Computed values

We ran ωB97M-V//ωB97X-D3(BJ) on the gas-phase protolysis SiH(N(CH3)2)3 + HCOOH → Si(N(CH3)2)3(OCHO) + H2 and found that its reaction enthalpy at 298 K is -108.2 kJ/mol, its Gibbs energy of reaction at 100 °C and 1 bar is -89.6 kJ/mol, its Gibbs energy of reaction at 200 °C and 1 bar is -84.8 kJ/mol, its Gibbs energy of reaction at 300 °C and 1 bar is -80.4 kJ/mol and its Gibbs energy of reaction at 400 °C and 1 bar is -76.3 kJ/mol.
We ran LAK with a full core hole on r2SCAN geometries on an O atom (neighbours Zn at 1.91 Å (which has 3 O), In at 2.11 Å (6 O), Zn at 2.13 Å (4 O), Zn at 2.18 Å (4 O); 2.73 Å from the defect) at an O vacancy (charge +2; the missing O was bonded to 4 Zn; nearest metals Zn at 1.5 Å, Zn at 1.9 Å, Zn at 2.8 Å, Zn at 2.9 Å and Zn at 3.0 Å) in In-Zn-O in the amorphous phase (In:Zn at. ratio 1:3) (1 eV broadening, energy scale calibrated to ZnO's measured peak) (remark: not checked against measurements; a learned potential made the glass; includes a lasting rearrangement of the glass) and found that its peak cross-section of the O K-edge absorption (1st of 2 peaks) is 1.08 Mb and its peak cross-section of the O K-edge absorption (2nd of 2 peaks) is 0.39 Mb.
We ran rev-vdW-DF2 on a stack of α-In2Se3 (fourfold side up), α-In2Se3 (fourfold side down) and α-In2Se3 (fourfold side down) (bottom to top) in AcBbA BcCaB CaAbC stacking (sites lettered from the bottom, anions in capitals) (remark: not checked against measurements; rough, as the gap is nearly or fully closed; sensitive to the choice of valence shells) and found that its interlayer binding energy (per interface) is 16.76 meV/Å².
When the ligand transfer F* + Al(CH3)3 → CH3* + AlF(CH3)2, which hands CH3 to a top Al atom (originally bonded to 3 O and 3 F; already with 1 CH3 in place of as many F) on F-terminated α-Al2O3(0001) (15.3 F/nm²) (1.37 nm² cell) is calculated with HSE06-D3(BJ)//r2SCAN+rVV10 (remark: not checked against measurements; a surface atom is also pulled from its site; other bonds change too), the reaction energy (from the separated reactants to the adsorbed products, before desorption) is 0.30 eV.
We ran r2SCAN+rVV10 on polar orthorhombic (Pca21) ZrO2 with Sr on 6.25% of the cation sites and compensating vacancies on 3.12% of the O sites (clamped to the polar phase's (111) plane at +2% biaxial strain, in its own lowest orientation, one quasi-random Zr30Sr2O62 cell) (remark: the best-oriented polar phase is strongly distorted) and found that its volume per cation site is 34.92 Å³ and its mean in-plane stress (positive if tensile) is 3.1 GPa.
We ran r2SCAN+rVV10 on a free-standing (101) slab of polar orthorhombic (Pca21) HfO2 with 10 cation layers (polar axis c, bare) (remark: not checked against measurements; it may have no barrier to the lower form; only metastable; the k-mesh can miss a band edge) and found that its electron affinity (from the bulk band edge, polarization's positive face) is 0.14 eV.
When Mg on Si's site next to Mg on Si's site in 4H-SiC (P63mc) (on the hexagonal site of Si and the quasi-cubic site of Si, net spin 2 μB at charge 0 and 3 μB at charge -1, in a metastable form at charge 0) is calculated with HISS (remark: may be a broken-symmetry spin state; the spin is unsure; such values missed their lab check), the vertical emission energy if radiative (electron capture at charge 0) is 2.47 eV, the vertical photoionization energy (electron release from charge -1) is 3.29 eV, the vertical emission energy if radiative (hole capture at charge -1) is 0.39 eV and the vertical photoionization energy (hole release from charge 0) is 1.21 eV.
We ran LAK on r2SCAN geometries on an In atom (neighbours O at 2.12, 2.17, 2.19 and 2.52 Å; nearest metal Zn at 3.09 Å; 2.81 Å from the defect) with the most spin in its sphere at an O vacancy holding one H (charge 0; as H on metal; the missing O was bonded to 1 In, 1 Ga and 2 Zn; nearest metals Ga at 1.9 Å, Zn at 2.0 Å, Zn at 2.3 Å, In at 2.8 Å and Ga at 3.6 Å) in a-InGaZnO (In:Ga:Zn = 1:3:6) (remark: a learned potential made the glass; it may ionize in a larger cell; this form is never the stable one in HSE06) and found that its net s spin on the atom (in its PAW sphere) is 0.198 electrons, its net p spin on the atom (in its PAW sphere) is 0.069 electrons and its net d spin on the atom (in its PAW sphere) is -0.007 electrons.
When a Ga atom (bonded to 4 O; 3.66 Å from the defect) at an O vacancy holding one H (charge +1; as H on metal; the missing O was bonded to 3 Ga; nearest metals Ga at 1.8 Å, Ga at 2.1 Å, Ga at 2.9 Å, Ga at 3.1 Å and Ga at 3.7 Å) in Ga-Zn-O in the amorphous phase (Ga:Zn at. ratio 5:1) is calculated with HSE06 on r2SCAN geometries (remark: such values missed their lab check; a learned potential made the glass; includes a lasting rearrangement of the glass), the quadrupole coupling C_Q of ⁷¹Ga is 8.1 MHz.
We ran rev-vdW-DF2 on CH2NH(ads) → CHNH(ads) + H(ads) on RuAl(110) with mixed Al/Ru termination (remark: this method missed its lab check) and found that its activation barrier from the adsorbed reactant is 0.03 eV and its energy of the transition state relative to the gas-phase reactant is -1.90 eV.
We ran RPBE//rev-vdW-DF2 on the reaction SiH2I2* → SiHI2* + H* on Si-terminated PtSi(011) (axes b < a < c) precovered with 5.1 F per nm² (1.58 nm² cell) (remark: it binds differently on the clean surface) and found that its energy of the transition state less that on the clean surface, both relative to the gas is 0.51 eV.
When an O atom (neighbours Ga at 1.84 Å (which has 4 O), Ga at 1.87 Å (4 O), Zn at 1.93 Å (4 O)) in Ga-Zn-O in the amorphous phase (Ga:Zn at. ratio 2:1) (defect-free, quenched sample 5) is calculated with r2SCAN ΔSCF (remark: not checked against measurements; a learned potential made the glass), the core-level O 1s binding-energy shift (relative to its element's mean in the defect-free film) is 0.17 eV.
We ran r2SCAN+rVV10 on an isolated titanium adatom on the (111) surface of iridium subjected to 3% tensile biaxial strain and found that its distance to the nearest Ir atom (at the easiest hop's saddle) is 2.28 Å, its height above the clean surface's outermost atom (at the easiest hop's saddle) is 1.68 Å, its Bader charge (at the easiest hop's saddle) is 1.34 e and its magnitude of its Hirshfeld spin moment (at the easiest hop's saddle) is 0.00 μB.
We ran binary-encounter-Bethe (BEB) theory on G0W0 levels//ωB97X-D3(BJ) on gaseous RuBr (name: ruthenium monobromide) (remark: not checked against measurements) and found that its total electron-impact ionization cross section at 70 eV is 11.9 Å², its total electron-impact ionization cross section at 100 eV is 11.3 Å², its total electron-impact ionization cross section at 200 eV is 8.71 Å², its total electron-impact ionization cross section at 500 eV is 5.04 Å² and its total electron-impact ionization cross section at 1000 eV is 3.04 Å².
When an O atom (bonded to 2 In and 1 Ga; to 3 In and 1 Ga without the defect; 3.21 Å from the defect) at an O vacancy (charge +2; the missing O was bonded to 2 In and 1 Ga; nearest metals Ga at 1.9 Å, In at 2.5 Å, In at 2.8 Å, In at 3.2 Å and In at 3.6 Å) in In-Ga-O in the amorphous phase (In:Ga at. ratio 2:1) is calculated with DFT-r2SCAN (remark: such values missed their lab check; a learned potential made the glass; includes a lasting rearrangement of the glass), the quadrupole coupling C_Q of ¹⁷O is 4.45 MHz and the field-gradient asymmetry η is 0.37.
We ran r2SCAN+rVV10 on (0001)-oriented wurtzite Al0.67Sc0.33N between shorted (110)-oriented molybdenum electrodes (8 cation planes thick, ordered alloy with zigzag chains of the rarer cation, bcc Mo strained to fit the film, abrupt single-domain model, polarized from bottom to top, with one N vacancy in the layer of cation plane 3 from the bottom, one per 83 Å², neutral cell, planes counted from the interface that the polarization points away from) (remark: not checked against measurements) and found that its out-of-plane polar cation-anion offset in cation plane 1 is 0.50 Å, its out-of-plane polar cation-anion offset in cation plane 2 is 0.45 Å, its out-of-plane polar cation-anion offset in cation plane 3 is 0.50 Å, its out-of-plane polar cation-anion offset in cation plane 4 is 0.54 Å, its out-of-plane polar cation-anion offset in cation plane 5 is 0.54 Å and its out-of-plane polar cation-anion offset in cation plane 6 is 0.53 Å.
We ran DFT-HSE06 on S-decorated O vacancy near the interface of amorphous SiO2 on amorphous InGaZnO4 (3.3 Å into the amorphous InGaZnO4 from interface 1) (remark: one site in one model; one charge is only metastable; the glass itself may hold the carrier; the passivant doesn't stay bonded at the defect; includes a wider rearrangement of the stack; an unsure charge correction; this method missed its lab check) and found that its transition level above valence band of amorphous InGaZnO4 (+6/+5) is 3.51 eV.
When an O vacancy near the interface of a-HfO2 on ML WS2 (1.1 Å into the amorphous HfO2 from interface 1) is calculated with TASK (remark: one site in one model; shallow levels aren't counted; the defect moves or rebonds away from this site; a lower structure may be missing), the stable charge across the gap of monolayer WS2 is 2 e.
When CdTe (F-43m) with Al on 6.25% of the Cd sites (9.0×10²⁰ cm⁻³) (periodic array of neutral dopants, at the undoped r2SCAN+rVV10 lattice, no spin-orbit coupling) is calculated with TASK on r2SCAN geometries (remark: the same calculation in HSE06 missed its lab check; the sampled k-points may miss some valleys), the Fermi level above the valence band edge is 2.949 eV, the rise of the absorption edge is 1.089 eV, the optical effective mass of the electrons is 0.428 m_e and the unscreened plasma energy is 1.71 eV.
We ran DFT-HSE06 on vanadium (V, which isn't a vacancy) on Al's site in rhombohedral LaAlO3 (R-3c) (net spin 1 μB at charge +1 and 2 μB at charge 0) (remark: from an extrapolated curve; such barriers missed their lab check, and real ones can be far lower) and found that its classical capture barrier from the configuration-coordinate curves (hole capture at charge 0) is 0.77 eV.
We ran PBE0-D3(BJ) on r2SCAN+rVV10 geometries on the reaction S-S + NH3 → S-NH2 + H-S of one molecule with one S-S bond in amorphous phase of GeS2 (at one 2.05 Å bond picked for a low transition state and for a low product, with the attacked S bonded to 1 S and 1 Ge, and the leaving S to 1 S and 1 Ge at an angle of 104° to the bond) (remark: the same calculation in r2SCAN+rVV10 missed its lab check on reaction energies; a learned potential made the glass; other bonds change too) and found that its reaction energy (from the free gas and the empty glass, negative if favourable) is -0.48 eV.
When Mg_4 cluster on TiN(111) with F at 100% of the next-layer N sites (lowest flat-lying form) is calculated with r2SCAN+rVV10 (remark: an idealized termination), the shortest Mg-Mg distance within the cluster is 2.97 Å, the shortest distance to a surface F atom is 2.10 Å, the net Hirshfeld spin moment on the cluster is 0.0 μB and the adhesion energy against the free cluster frozen in this shape (positive if bound) is 2.30 eV.
When an O atom (bonded to 4 Zn; 2.50 Å from the defect) at an O vacancy holding two H (charge 0; as two H on metals; the missing O was bonded to 4 Zn; nearest metals Zn at 1.9 Å, Zn at 1.9 Å, Zn at 1.9 Å, Zn at 2.2 Å and Ga at 3.5 Å) in a-InGaZnO (In:Ga:Zn = 5:1:6) is calculated with DFT-r2SCAN (remark: not checked against measurements; a learned potential made the glass; with the core hole its sign may differ), the initial-state O 1s binding-energy shift (relative to its element's mean in the defect-free film) is 0.19 eV and the initial-state O 1s binding-energy shift (relative to the same atom without the defect) is -0.47 eV.
We ran RPBE//r2SCAN+rVV10 on the etch step (*O)2SiF2 + HF(g) + NH3(g) → (*O)SiF3 + *OH + NH3(g) (HF breaking the Si-O back bond, with NH3 as the proton's relay; once the site has reacted with 1 HF) on amorphous SiO2 surface bearing 1.4 free OH groups per square nanometer (at the Si that starts bonded to F at 1.58, F at 1.58, O at 1.59 and O at 1.60 Å, whose 1.60 Å bond breaks, 1.45 nm² cell) (remark: not checked against measurements; one patch of a glass that a learned potential made; one site of one small amorphous model; the surface is metastable, as it has a lower form) and found that its reaction energy (from the separated reactants to the separated products) is -0.12 eV, its reaction energy (from the separated reactants to the separated products, at the best site found) is -0.59 eV and its reaction energy (from the separated reactants to the adsorbed products, before desorption) is -0.40 eV.